Computed values

Y3Ga5O12 garnet was studied in r2SCAN shifted to the HSE06 gap, where its energy at which direct absorption first reaches 10 per micrometre equals 6.15 eV, its optical absorption coefficient for vertical transitions at a wavelength of 589 nm equals 0.00 per μm and its η_max of an ideal 0.5 μm thick solar cell (direct transitions only) equals 0.0 %. trigonal Bi1 O9 Pa2 Rb3 [P-3m1] was studied in r2SCAN meta-GGA, where its conduction-band effective mass equals 8.70 m₀. tetragonal Co4 Ge6 Y1 [I-42m] was studied in r2SCAN meta-GGA, where its electron occupation of the 4d subshell per yttrium atom equals 2.2, its band center ε_4d − E_F of occupied Y states equals -3.76 eV, its electron occupation of the 3d subshell per cobalt atom equals 8.0, its band center ε_3d − E_F of occupied Co states equals -2.29 eV, its electron occupation of the 4s subshell per germanium atom equals 1.4 and its band center ε_4s − E_F of occupied Ge states equals -9.30 eV. Within r2SCAN meta-GGA, tetragonal Mn3 Pt12 Ti1 [P4/mmm] is found to have a calculated E_gap of 0.00 eV. Within r2SCAN meta-GGA, orthorhombic Ga1 La1 O5 Sr2 [Fmmm] is found to have a magnitude of e²qQ/h at the Ga site of 18.7 MHz and a highest nuclear quadrupole resonance frequency of gallium of 9.38 MHz. Within r2SCAN+rVV10, monoclinic C16H16N2O4Zn [P2/c] is found to have a shear modulus of 3.1 GPa, a tensile modulus of 8.6 GPa, a Poisson's ratio of 0.38, a theoretical density of 1.53 g/cm^3, an inverse volume compressibility of 9.0 GPa and a universal anisotropy of 4.1. Within r2SCAN+rVV10, monoclinic Ag1 Cl5 Cs1 La1 [C2/c] is found to have an effective mass of holes at 4° to the bc-plane normal of 2.8 m₀, a m_h* (∥ b) of 6.3 m₀ and a m_h* (4° from c) of 6.9 m₀. Within r2SCAN meta-GGA, tetragonal Ce1 O1 P1 Re1 [P4/nmm] is found to have a nearest-neighbour bond length d(Ce–O) of 2.33 angstrom and a nearest-neighbour bond length d(Re–P) of 2.38 angstrom.